DFT results

Calculations on NaTlSeTe in I212121 (on the lattice of NaInSeTe) with DFT-PBEsol (remark: without LO-TO splitting) yield a highest optical phonon frequency at Γ of 205 cm-1. With DFT-PBEsol, we obtain for ZnGePAs in Cc, monoclinic (remark: doubtful) an average ε∞ of 14.19 and a long-wavelength index of refraction (isotropic average) of 3.767. Calculations on Sn2ZnO3 in C2/m, monoclinic with optB88-vdW yield a DOS within ~0.4 eV of EF of 0.169 states/eV per atom. With OFR2, we obtain for HfTi3C4 in Pm-3m a DOS within ~0.2 eV of EF of 0.140 states/eV per atom. With HISS+SOC, we obtain for Sr2AuSb in P4/mmm, tetragonal a computed bandgap energy of 0.0 eV. Calculations on LaCuO2 in P6_3/mmc, hexagonal with SevenNet-0 (machine-learned potential) yield a frequency of the lowest Γ-point optical mode (negative values denote imaginary frequencies) of 32.98 cm-1. Calculations on CuAl2Se3Cl in Cm with DFT (r2SCAN) yield a frequency of the lowest Γ-point optical mode (negative values denote imaginary frequencies) of 57.40 cm-1, an average ε∞ of 5.139 and a long-wavelength index of refraction (isotropic average) of 2.267. Calculations on MgCdZnSe3 in R3m with evGW0@PBEsol yield a computed Eg (direct) of 2.200 eV. With PET-MAD-S 1.6 (machine-learned potential), we obtain for Sn5S3Se2 in R-3m, rhombohedral (remark: without LO-TO splitting) a highest optical phonon frequency at Γ of 222 cm-1. Calculations on Ag2CuTaTe4 in P-42m with vdW-DF2 yield a frequency of the lowest Γ-point optical mode (negative values denote imaginary frequencies) of 28.86 cm-1. Calculations on AlB2N3 in Imm2, orthorhombic with PET-OMAD-S (machine-learned potential) yield an elastic Debye temperature θD of 1310 K. With DFT (LDA), we obtain for Ti2FeH2 in I4/mmm, tetragonal a cell volume per atom of 9 Å3/atom. With PET-OMat-S (machine-learned potential), we obtain for Zn2PdNi in P4/mmm, tetragonal a ΔEf of -0.4 eV/atom. With HSE03, we obtain for ErPdSb in F-43m, cubic a largest atomic spin magnetic moment of 3.020 μ_B. Calculations on Ti3SbGa2N2 in P3m1 with MACE-MPA-0 (machine-learned potential) (remark: without LO-TO splitting) yield a highest optical phonon frequency at Γ of 501 cm-1. With HSE12s, we obtain for YPd6Ga in P4/mmm, tetragonal a computed bandgap energy of 0.0 eV.